First-principles data

Compound, Symmetry, Functional, Remark, ΔE_f [eV/atom]
monoclinic Br₂ICl, "C2/m, No. 12", rev-vdW-DF2, -, -0.38
monoclinic ReTa₂S₅Se, "Cm, No. 8", HSE06+D3(BJ), doubtful: it includes the strain energy of another functional's geometry, -1.12